Simulation summary

Task: estimate the PBEsol result for TaWO4 (space group I-4m2, #119).
Answer: density of states within about 0.2 eV of the Fermi energy 0.224 states/eV per atom, GH 112.6 GPa, Young's modulus E in the Hill approximation 289.5 GPa, C11 781.1 GPa, C12 99.54 GPa and C13 34.01 GPa

Task: estimate the rev-vdW-DF2 result for Ti2SiPb (space group P-6m2, #187) (in the unit cell of Ti2SiGe).
Answer: density of states within about 0.2 eV of the Fermi energy 0.579 states/eV per atom and average vF 2.993 10⁵ m/s

Q: What does PBE give for Li2MnCoP2 (space group P-4m2, #115) (+1% (001) biaxial strain, out-of-plane dimension fixed)?
A: The density of states within about 0.2 eV of the Fermi energy is 0.531 states/eV per atom, the E_strain is 1.773 meV atom⁻¹ and the mean in-plane stress (negative in compression) is 2.054 GPa.

Task: estimate the PBEsol result for HfZrCN (space group R3m) (-1.5% biaxial strain in the (0001) plane).
Answer: density of states within about 0.2 eV of the Fermi energy 0.242 states/eV per atom, average vF 8.484 10⁵ m/s, E_strain 9.550 meV atom⁻¹ and mean in-plane stress (negative in compression) -8.565 GPa

Q: What does PBE give for HfPtSi2 (space group Pmn21, #31)?
A: The density of states within about 0.2 eV of the Fermi energy is 0.302 states/eV per atom.

Q: What does PBE give for Sr2FeSO6 (space group Fm-3m, #225)?
A: The density of states within about 0.2 eV of the Fermi energy is 0.427 states/eV per atom, the spin polarization near EF is -96.79 % and the largest on-site spin moment is 3.456 μ_B.

Q: What does PBE give for Fe6GaSb (space group P-6m2) (spins alternating (0001) planes)?
A: The density of states within about 0.2 eV of the Fermi energy is 0.968 states/eV per atom, the spin polarization near EF is 2.08 %, the largest on-site spin moment is 2.157 μ_B and the relative energy vs. the run started from ferromagnetic order is 155.4 meV per Fe atom.

Task: estimate the r2SCAN result for tetrataenite (NiFe) ((001)-plane biaxial strain: -3%).
Answer: density of states within about 0.2 eV of the Fermi energy 0.539 states/eV per atom, average vF 5.585 10⁵ m/s, spin polarization near EF -51.07 %, largest on-site spin moment 2.836 μ_B, E_strain 20.78 meV atom⁻¹ and mean in-plane stress (negative in compression) -10.39 GPa
In the lab, unstrained Fe0.5Ni0.5 (alloy, Fm-3m) shows an ordered moment of 2.6 μB (for Fe, neutron diffraction and magnetometry).

Task: estimate the WC result for zeta′-Ag2Ga ((0001)-plane biaxial strain: +1%) (remark: doubtful).
Answer: density of states within about 0.2 eV of the Fermi energy 0.297 states/eV per atom

Task: estimate the revTPSS result for PdAg2Cu3Sn2 (space group Pm, #6).
Answer: density of states within about 0.2 eV of the Fermi energy 0.305 states/eV per atom

Q: What does PBE give for YAl2 (space group Fd-3m) (on the lattice of CaAl2)?
A: The density of states within about 0.2 eV of the Fermi energy is 0.591 states/eV per atom.

Q: What does LDA give for PtAl3 (space group P4/mmm)?
A: The density of states within about 0.2 eV of the Fermi energy is 0.329 states/eV per atom and the average vF is 8.465 10⁵ m/s.

Q: What does LDA give for Mg2CuZnO4 (space group P4/mmm, #123)?
A: The density of states within about 0.2 eV of the Fermi energy is 0.173 states/eV per atom.

Task: estimate the PBEsol result for Ba2TiMoO6 (space group P4/mmm, #123) (ε_[110] = -1.2%, uniaxial).
Answer: density of states within about 0.2 eV of the Fermi energy 0.251 states/eV per atom, E_strain 1.739 meV atom⁻¹ and σ (uniaxial, tension positive) -3.394 GPa

Task: estimate the PBE result for PdNiGeSi (space group Pmc21, #26) ((001)-plane biaxial strain: -1%).
Answer: density of states within about 0.2 eV of the Fermi energy 0.288 states/eV per atom, E_strain 1.654 meV atom⁻¹ and mean in-plane stress (negative in compression) -1.873 GPa

Task: estimate the LDA result for SrFe2ZrO6 (space group P4/mmm).
Answer: density of states within about 0.2 eV of the Fermi energy 0.560 states/eV per atom, spin polarization near EF -57.47 % and largest on-site spin moment 1.412 μ_B

Task: estimate the PBEsol result for Sr2HfRuO6 (space group I4/m, #87) (+2% (001) biaxial strain, out-of-plane dimension fixed).
Answer: density of states within about 0.2 eV of the Fermi energy 0.277 states/eV per atom, spin polarization near EF -93.61 %, largest on-site spin moment 1.390 μ_B, E_strain 11.78 meV atom⁻¹ and mean in-plane stress (negative in compression) 7.374 GPa

Q: What does RPBE give for LaMnPS (space group P4/nmm)?
A: The density of states within about 0.2 eV of the Fermi energy is 0.482 states/eV per atom, the spin polarization near EF is 0.99 % and the largest on-site spin moment is 1.574 μ_B.

Task: estimate the r2SCAN result for HfTa3C4 (space group C2/m, #12).
Answer: density of states within about 0.2 eV of the Fermi energy 0.279 states/eV per atom

Q: What does PBEsol give for Au3Ag2Cu2In2 (space group P3m1, #156)?
A: The density of states within about 0.2 eV of the Fermi energy is 0.274 states/eV per atom.

Task: estimate the PBE result for TaMo3N4 (space group R-3m, #166) (at p = 12 GPa).
Answer: density of states within about 0.2 eV of the Fermi energy 0.638 states/eV per atom

Task: estimate the PBE+D3(BJ) result for GePbCSn (space group P-4m2, #115) (remark: doubtful).
Answer: density of states within about 0.2 eV of the Fermi energy 0.205 states/eV per atom

Task: estimate the r2SCAN result for PtPd3 (space group R-3m, #166).
Answer: density of states within about 0.2 eV of the Fermi energy 1.836 states/eV per atom and average vF 3.131 10⁵ m/s

Task: estimate the PBE+D3(BJ) result for Zr2S3Se (space group R3m) (on the lattice of Mo2S3Se).
Answer: density of states within about 0.2 eV of the Fermi energy 0.593 states/eV per atom